formula; symmetry; case; method; remark; result
(001)-oriented CaPdBi2 surface; #129; -; r²SCAN; -; electron work function 4.2 eV
Zr2Cd; #139; -; r²SCAN; -; magnetic moment 0.0 μ_B/atom
Na2Se2O7; #2; -; r²SCAN; -; calculated energy band gap 3.9 eV
AgIn2AsSe2; #119; temperature: 300; Boltzmann equation in PET-MAD, on a structure that the potential relaxed and DFT didn't; without scattering by electrons; "MLIP-based phonon thermal conductivity in the b direction at room temperature from Boltzmann transport theory 1.64 W/mK; c-axis lattice thermal conductivity at room temperature from the Boltzmann transport equation with a machine-learned potential 0.83 W/mK"